First-principles data

Formula  Space group  Functional  Total EPC strength
YSc4O  Cmcm  linear response in r2SCAN  0.45
Zr6NbN8  Cm  linear response in r2SCAN  0.57